DFT results

HfTa2C2 (space group Immm, no. 71), (0 1 0) slab, 4.3 Å slab by WC -> computed Eg 0.0 eV
Ti16Cu2Ag9 (space group C2/m), close pair by MACE-MPA-0 (machine-learned potential) -> E_int of the pair (< 0 for attraction) -0.216 eV
Na3CuHg2Ge2S8 (space group C2) by PET-MAD-S 1.6 (machine-learned potential) -> bulk modulus B0 46 GPa
MnZrS3 (space group P2_1/m, no. 11), (1 0 0) slab, 13.9 Å slab by DFT-LDA -> mean density of states in a window of roughly ±0.2 eV centred on EF 0.424 states/eV per atom, electron spin polarization in an energy window around EF 17.66 %, maximum atom-resolved spin moment 4.241 μ_B
D019 TiAl3, neutral Ti antisite on the Al site, Ti-rich limit, 48-atom supercell by PET-OMat-S (machine-learned potential) -> ΔEf -0.7 eV
SnSi4C (space group Cm), neutral Sn vacancy (next to 4 Si), 36-atom cell, from the pure elements by HSE06 hybrid DFT (remark: doubtful: it includes the strain energy of another functional's geometry) -> ΔEf 1.2 eV
ordered CsLiSe0.5S0.5 (space group P-1, no. 2) by PET-MAD-S 1.6 (machine-learned potential) -> maximum phonon frequency at Γ (simulation cell) 649.3 cm^-1, energy of mixing ΔE_mix (reference states: CsLiSe and CsLiS, both in space group Cmcm) 1.306 meV atom⁻¹
Al2SiTe (space group I-42d, no. 122), (1 1 0) slab, 10.5 Å slab by DFT-LDA -> computed Eg 0.5 eV
hexagonal Y3Ge5 (space group P-62c, no. 190), Ca at the Y position, on 1 of 12 sublattice sites by HSE06 hybrid DFT (remark: doubtful: it includes the strain energy of another functional's geometry) -> substitutional energy 1.1 eV
As2S2Se (space group P21/c) by HSE06+D3 -> computed lowest direct bandgap 2.047 eV
Nb3Pd, (010) slab, approximately 9 Å thick, {110} in cubic notation, with zirconium replacing the outermost niobium by DFT (PBEsol) -> WF 4.1 eV
Hf8C4N (space group R-3m, no. 166) by PET-MAD-S 1.6 (machine-learned potential) -> elastic constant C44 101.7 GPa, νH 0.181, speed of sound (longitudinal, polycrystalline) 4.911 km s⁻¹, polycrystalline shear wave velocity 3.066 km s⁻¹, Debye temperature from elastic constants 407.8 K
SrRuGa, (101) slab, roughly 8 angstroms thick, using the ordered phase's crystallographic axes, outermost gallium atoms replaced by germanium by DFT (PBEsol) -> average nearest-neighbor distance 2.573 Å, thickness d from the bottommost to the topmost atom 6.456 Å, distance from a substituted site to the nearest host atom in the film 2.410 Å
In4Al3PAs6 (space group R3m, no. 160), neutral As vacancy defect (site 4 of 6), 42-atom supercell, referenced to the pure elements by OFR2 (remark: doubtful: it includes the strain energy of another functional's geometry) -> ΔEf 2.4 eV
ordered ZnTe0.4S0.2Se0.4 (space group P1, no. 1), P at the Te position (site 2 of 2), 25% P doping by HSE06 hybrid DFT -> computed largest spacing between adjacent energy levels near the Fermi level 2.358 eV, computed HOMO-LUMO gap 0.000 eV
BaIr2As2 (space group I4/mmm), (101) surface, 15.4 Å film by HSE06 hybrid DFT (remark: doubtful: it includes the strain energy of another functional's geometry) -> surface formation energy 0.8 J/m2
La3Pd2Pt2Ga4 (space group Immm) by PET-MAD-S 1.6 (machine-learned potential) -> VRH shear modulus G 15.65 GPa, Hill Young's modulus EH 44.19 GPa, maximum phonon frequency at Γ (simulation cell) 203.1 cm^-1, energy of mixing ΔE_mix (reference states: La3Pd4Ga4 and La3Pt4Ga4, both in space group Immm) -27.52 meV atom⁻¹, νH 0.411, speed of sound (longitudinal, polycrystalline) 3.376 km s⁻¹
CuAl2O4 spinel by r2SCAN+D3(BJ) -> mean density of states in a window of roughly ±0.4 eV centred on EF 0.425 states/eV per atom, electron spin polarization in an energy window around EF -96.54 %, maximum atom-resolved spin moment 0.666 μ_B
TiVMn2S8 (space group P-1, no. 2) by HSE06 hybrid DFT (remark: doubtful: it includes the strain energy of another functional's geometry) -> formation enthalpy -0.9 eV atom⁻¹
karrooite (MgTi2O5) (space group Cmcm), In substituting for Mg, 1 in 6 by HSE06 hybrid DFT (remark: doubtful: a hybrid seldom loses a moment, so this one has probably kept a false state from its start) -> computed largest spacing between adjacent energy levels near the Fermi level 4.419 eV, computed HOMO-LUMO gap 0.000 eV, net spin magnetization integrated over the cell 0.000 μ_B, maximum atom-resolved spin moment 0.000 μ_B [lab value: undoped MgTi2O5 (Cmcm): band gap = 3.6 eV (298 K)]
ordered In0.75Ga0.25As0.5Sb0.5 (space group C2/m, no. 12) by HSE06 hybrid DFT -> computed Eg 0.0 eV
IrPt4Pd3 (space group C2/m, no. 12), neutral Pd antisite on the Ir site, cell size N_atoms = 32 by optB88-vdW -> mean density of states in a window of roughly ±0.4 eV centred on EF 1.505 states/eV per atom
ZnSe (space group R3m, no. 160) by rMS-RPBEl (remark: doubtful: it includes the strain energy of another functional's geometry) -> formation enthalpy -0.6 eV atom⁻¹ [lab value: ZnSe (F-43m): formation enthalpy = -163 kJ/mol]
Ca6Pd2Ge (space group P-62m, no. 189), (10-10) slab, 13.4 Å slab by DFT (PBEsol) -> WF 2.8 eV